Simulation summary

At the r2SCAN+rVV10 with HSE06 band edges level, Pnma GeSe(001) on Pm-3m CsBr(110) shows a valence band offset ΔEv (positive if lower in CsBr) of 1.76 eV and a conduction band offset ΔEc (positive if lower in CsBr) of -2.47 eV.